{"formula": "β-Si3N4", "sg": "P63/m", "case": "Ge on N's site, charge +1, on the N site with 3 Si at 1.73 Å, atom: N with 3 Si at 1.85 Å and 1 Ge at 2.16 Å, 2.2 Å from the defect", "xc": "PBEsol ΔSCF on r2SCAN geometries", "remark": "such values missed their lab check", "N 1s XPS chemical shift vs. the equivalent site in the defect-free crystal [eV]": 1.73, "N 1s core-level binding energy shift relative to the average over N sites in the perfect crystal [eV]": 1.44}
{"formula": "h-BN", "sg": "P63/mmc", "case": "B on N's site, at the measured lattice, charge 0, atom: N with 3 B at 1.43 to 1.47 Å, 2.6 Å from the defect", "xc": "PBEsol ΔSCF on r2SCAN geometries", "remark": "such values missed their lab check", "ΔEB(N 1s) relative to the perfect crystal [eV]": -0.26}
{"formula": "monoclinic HfO2", "case": "complex of a N substitutional on O and a C substitutional on O, charge +1, on the O site with 3 Hf at 2.04 to 2.14 Å, atom: N with 1 C at 1.30 Å and 3 Hf at 2.12 to 2.65 Å, part of the defect", "xc": "r2SCAN ΔSCF", "remark": "such values missed their lab check", "ΔEB(N 1s) relative to N_O (q = -1) [eV]": 2.57, "initial-state N 1s binding-energy shift with respect to the N_O defect with charge -1 [eV]": 2.49, "final-state contribution to the N 1s core-level shift relative to N on the O site in charge state -1 [eV]": 0.08}
{"formula": "(0001) face of ruthenium with 25% of its hcp hollows filled by oxygen in a 2×2 superstructure", "case": "N atom (bonded to 2 H and N; donating an H bond to O) of intact adsorbed N2H4, coverage 0.99 × 10¹⁴ cm⁻²", "xc": "PBEsol ΔSCF on r2SCAN+rVV10 geometries", "remark": "not checked against measurements", "ΔBE(N 1s) vs. N bonded to 2 H and N in N2H4(g) after adding Φ of the adsorbate-free surface [eV]": -1.37}
{"formula": "diamond cubic Si", "case": "complex of a substitutional N impurity and a substitutional Ga impurity, charge 0, atom: N with 3 Si at 1.87 to 1.88 Å, part of the defect", "xc": "r2SCAN ΔSCF", "remark": "such values missed their lab check; one k-point can split like atoms by about 0.3 eV", "ΔEB(N 1s) relative to N_Si (q = -1) [eV]": 0.92, "initial-state N 1s binding-energy shift with respect to the N_Si defect with charge -1 [eV]": 0.98, "final-state contribution to the N 1s core-level shift relative to N on the Si site in charge state -1 [eV]": -0.06}
{"formula": "clean TiN(100)", "case": "N atom (bonded to 3 C; one of 2 alike) of intact adsorbed 1,3-dimethylimidazol-2-ylidene, coverage 0.86 × 10¹⁴ cm⁻²", "xc": "RPBE ΔSCF on r2SCAN+rVV10 geometries", "remark": "not checked against measurements; the hole is probably overscreened in this small cell", "core-level N 1s binding-energy shift (relative to N bonded to 3 C in gaseous IMe, after adding the adsorbate-free surface's work function) [eV]": -1.54}
{"formula": "amorphous Al2O3 with 7.2 F per nm²", "case": "N atom (bonded to 2 H and C, and to Al of the surface) of intact adsorbed aniline, coverage 0.90 per nm²", "xc": "HSE06 ΔSCF on r2SCAN+rVV10 geometries", "remark": "not checked against measurements; one small patch, and a learned potential made the glass; the surface is metastable, as it has a lower form; a bond of the surface opens", "N 1s photoemission binding-energy shift ΔEb from the N site bonded to 2 H and C in an isolated aniline molecule [eV]": 2.04}
{"formula": "(101) surface of α-cristobalite SiO2 with a single-silanol density of 4.9 nm⁻²", "case": "N atom (in C2H8NOSi; bonded to 2 C and Si) of the adsorbed product of the step O-SiH(NMe2)2* + H2O → O-SiH(NMe2)(OH)* + HNMe2 (earlier: SiH(NMe2)3 binds at O-H and loses NMe2 as HNMe2), coverage 0.61 × 10¹⁴ cm⁻²", "xc": "PBEsol ΔSCF on r2SCAN+rVV10 geometries", "remark": "not checked against measurements; the product may have lower forms", "ΔBE(N 1s) vs. N bonded to 2 C and Si in SiH(NMe2)3(g) [eV]": 0.44}